Q: What does r2SCAN+rVV10 give for trigonal In₃SeF₇ [P3m1, No. 156]?
A: The constant-volume specific heat (Cv, 298 K) is 0.431 J/(g K).

Task: estimate the r2SCAN+rVV10 result for orthorhombic CsIn₇S₉ [Pmmn, No. 59] (at 600 K).
Answer: lattice thermal conductivity along the a axis 1.0 W/m-K, lattice thermal conductivity along the b axis 0.38 W/m-K and c-axis lattice thermal conductivity 0.56 W/m-K

Q: What does r²SCAN give for InSiP3 [Pnma]?
A: The average In vibrational frequency ω_av is 101 cm-1, the average Si vibrational frequency ω_av is 346 cm-1 and the average P vibrational frequency ω_av is 295 cm-1.

Task: estimate the r²SCAN result for SrZnOS [P63mc].
Answer: average Sr vibrational frequency ω_av 136 cm-1, average Zn vibrational frequency ω_av 152 cm-1, average O vibrational frequency ω_av 396 cm-1 and average S vibrational frequency ω_av 230 cm-1

Q: What does r2SCAN+U give for O3-NaCoO₂ [R3̄m, No. 166] (at 600 K)?
A: The median mean free path of heat-carrying phonons is 19 nm, the median v_g (heat carriers) is 4.3 km s⁻¹ and the median lifetime of the phonons responsible for heat conduction is 3.8 ps.

Task: estimate the r²SCAN result for monoclinic Ag₂Mg(CO₃)₂ [C2/m, No. 12] (remark: has imaginary modes; without LO-TO splitting).
Answer: highest-frequency Γ mode without LO–TO splitting 1483 cm-1

Q: What does r2SCAN+rVV10 give for trigonal CrTeS [P3m1, No. 156] (at 600 K)?
A: The median mean free path of heat-carrying phonons is 15 nm, the median v_g (heat carriers) is 1.9 km s⁻¹ and the median lifetime of the phonons responsible for heat conduction is 6.3 ps.

Task: estimate the r²SCAN result for rhombohedral Hf₂ZrN₂ [R3̄m, No. 166].
Answer: resistivity at 300 K with current parallel to a 44 micro-ohm cm and ρ_c(300 K) 22 micro-ohm cm

Q: What does r2SCAN + spin-orbit coupling give for p-type conduction in tetragonal ErZnAsO [P4/nmm, No. 129]?
A: The S at carrier concentration 1e+18 cm⁻³ and T = 900 K is 714 μV K⁻¹, the S at carrier concentration 1e+19 cm⁻³ and T = 900 K is 516 μV K⁻¹, the S at carrier concentration 1e+20 cm⁻³ and T = 900 K is 320 μV K⁻¹ and the S at carrier concentration 1e+21 cm⁻³ and T = 900 K is 134 μV K⁻¹.

Task: estimate the r²SCAN result for cubic TaMnCoAl [F4̄3m, No. 216].
Answer: maximum polar LO phonon wavenumber 382 cm-1

Q: What does r²SCAN give for tetragonal Y₂VO₄(PO₄) [I4̄m2, No. 119] (at 300 K)?
A: The lattice component of thermal conductivity (κ_l) is 9.1 W/m-K, the lattice thermal conductivity κ_pure of isotopically pure material is 9.1 W/m-K, the lattice thermal conductivity including grain-boundary scattering (100 nm grains) is 6.2 W/m-K, the lattice thermal diffusivity is 4.0 mm²/s, the C_V is 2.29 MJ/(m³ K) and the heat-capacity-weighted phonon–phonon linewidth in per cent of frequency is 1.3.

Q: What does r2SCAN+U+rVV10 give for orthorhombic TiOCl [Pmmn, No. 59]?
A: The one-dimensional rms displacement of Ti atoms at 0 K is 0.042 angstrom, the one-dimensional rms displacement of O atoms at 0 K is 0.055 angstrom and the one-dimensional rms displacement of Cl atoms at 0 K is 0.059 angstrom.

Task: estimate the r2SCAN+U+rVV10 result for triclinic Tl₂Ni(H₂P₂O₇)₂·2H₂O [P1̄, No. 2] (remark: without LO-TO splitting).
Answer: highest-frequency Γ mode without LO–TO splitting 3398 cm-1

Task: estimate the r2SCAN+U and HSE06 result for MgZnNiF6 [P-31c].
Answer: high-frequency dielectric constant ε_∞ 2.25, ionic contribution to the dielectric constant 3.59, refractive index n 1.50, optical anisotropy Δn 0.018, reflectance R (hν < E_g) 0.040 and electronic contribution to the polarizability 6.90 Å³ per formula unit

Q: What does r²SCAN give for tetragonal Ba₃GaO₄F [I4/mcm, No. 140]?
A: The formation enthalpy is -2.96 eV per atom.

Q: What does r²SCAN give for trigonal ZnPtTeO₆ [P3̄1c, No. 163] (at 300 K)?
A: The frequency below which phonons contribute 50% of κ_L is 72 cm-1 and the frequency below which phonons contribute 90% of κ_L is 179 cm-1.